DFT results

InGaZnO₄ in the amorphous state, O atom (bonded to 3 In and 1 Zn; 2.72 Å from the defect) at an O vacancy holding two H (charge +2; as one H on metal and a hydroxyl; the missing O was bonded to 3 In and 1 Ga; nearest metals In at 2.1 Å, In at 2.2 Å, Ga at 2.3 Å, In at 2.4 Å and Ga at 3.4 Å) by r²SCAN (remark: such values missed their lab check; a learned potential made the glass) -> oxygen-17 quadrupolar coupling C_Q 4.54 MHz, asymmetry parameter η of the electric field gradient tensor 0.47
amorphous Ga-Zn oxide (Ga:Zn = 1:5), O atom (bonded to 1 Ga and 3 Zn at 1.94 to 2.00 Å), defect-free, quenched sample 2 by LAK on r²SCAN geometries (remark: such values missed their lab check; a learned potential made the glass) -> oxygen-17 quadrupolar coupling C_Q -2.66 MHz
amorphous indium gallium zinc oxide with an atomic ratio of In:Ga:Zn = 2:2:1, O atom (bonded to 2 In and 1 Ga at 1.85 to 2.17 Å), defect-free, quenched sample 4 by r²SCAN with semicore states (remark: such values missed their lab check; a learned potential made the glass) -> oxygen-17 quadrupolar coupling C_Q 5.17 MHz
amorphous indium gallium zinc oxide with an atomic ratio of In:Ga:Zn = 3:1:2, O atom (bonded to 2 In and 1 Zn at 1.88 to 2.10 Å), defect-free, quenched sample 2 by r²SCAN with semicore states (remark: such values missed their lab check; a learned potential made the glass) -> oxygen-17 quadrupolar coupling C_Q 4.95 MHz
amorphous In-Ga-Zn oxide (In:Ga:Zn = 2:3:1), O atom (bonded to 1 In, 1 Ga and 2 Zn; 2.75 Å from the defect) at an O vacancy holding one H (charge +1; as H on metal; the missing O was bonded to 1 In and 2 Ga; nearest metals Ga at 1.8 Å, In at 2.2 Å, Ga at 2.9 Å, Ga at 3.4 Å and Ga at 3.6 Å) by HSE06 on r²SCAN geometries (remark: such values missed their lab check; a learned potential made the glass; includes a lasting rearrangement of the glass) -> oxygen-17 quadrupolar coupling C_Q 4.66 MHz
amorphous ternary oxide containing indium and zinc in a mole ratio of 1 to 1, O atom (bonded to 2 In and 2 Zn; 3.92 Å from the defect) at interstitial H (charge +1; as a hydroxyl; nearest metals In at 2.5 Å, In at 2.6 Å, In at 2.9 Å, In at 3.2 Å and Zn at 3.2 Å) by LAK on r²SCAN geometries (remark: such values missed their lab check; a learned potential made the glass; includes a lasting rearrangement of the glass) -> oxygen-17 quadrupolar coupling C_Q 1.49 MHz
amorphous indium gallium zinc oxide with an atomic ratio of In:Ga:Zn = 3:1:1, O atom (bonded to 2 In, 1 Ga and 1 Zn; 3.83 Å from the defect) at an O vacancy holding one H (charge +1; as H on metal; the missing O was bonded to 3 In; nearest metals In at 2.1 Å, In at 2.1 Å, In at 2.1 Å, Ga at 3.5 Å and In at 3.8 Å) by LAK on r²SCAN geometries (remark: such values missed their lab check; a learned potential made the glass) -> oxygen-17 quadrupolar coupling C_Q 2.43 MHz
amorphous In-Ga oxide (In:Ga = 3:1), O atom (bonded to 3 In; 2.04 Å from the defect) at interstitial H (charge -1; as a hydroxyl; nearest metals In at 2.6 Å, In at 2.7 Å, In at 2.8 Å, In at 2.9 Å and In at 3.1 Å) by HSE06 on r²SCAN geometries (remark: such values missed their lab check; a learned potential made the glass; it may ionize in a larger cell; metals trap two of the electrons, and in HSE06 such forms are almost never as stable as charge +1) -> oxygen-17 quadrupolar coupling C_Q 4.04 MHz
amorphous indium gallium zinc oxide with an atomic ratio of In:Ga:Zn = 1:1:2, O atom (bonded to 1 In and 3 Zn; 3.20 Å from the defect) at an O vacancy holding one H (charge +1; as H on metal; the missing O was bonded to 1 Ga and 2 Zn; nearest metals Ga at 1.8 Å, Zn at 2.0 Å, Zn at 2.5 Å, Zn at 3.5 Å and Zn at 3.7 Å) by HSE06 on r²SCAN geometries (remark: such values missed their lab check; a learned potential made the glass) -> oxygen-17 quadrupolar coupling C_Q 1.50 MHz
amorphous ternary oxide containing indium and gallium in a mole ratio of 2 to 1, O atom (bonded to 4 In; to 5 In without the defect; 2.90 Å from the defect) at interstitial H (charge +1; as a hydroxyl; nearest metals In at 2.6 Å, In at 2.6 Å, In at 2.9 Å, In at 3.2 Å and Ga at 3.4 Å) by r²SCAN (remark: such values missed their lab check; a learned potential made the glass) -> oxygen-17 quadrupolar coupling C_Q -2.08 MHz, asymmetry parameter η of the electric field gradient tensor 0.67
amorphous indium gallium zinc oxide with an atomic ratio of In:Ga:Zn = 5:1:3, O atom (bonded to 3 In and 2 Zn at 2.10 to 2.49 Å), defect-free, quenched sample 2 by LAK on r²SCAN geometries (remark: such values missed their lab check; a learned potential made the glass) -> oxygen-17 quadrupolar coupling C_Q 1.25 MHz
amorphous indium gallium zinc oxide with an atomic ratio of In:Ga:Zn = 4:2:3, O atom (bonded to 4 Zn; 3.96 Å from the defect) at interstitial H (charge +1; as a hydroxyl; nearest metals Zn at 2.2 Å, Zn at 2.6 Å, In at 2.6 Å, In at 2.7 Å and In at 2.8 Å) by HSE06 on r²SCAN geometries (remark: such values missed their lab check; a learned potential made the glass) -> oxygen-17 quadrupolar coupling C_Q -1.88 MHz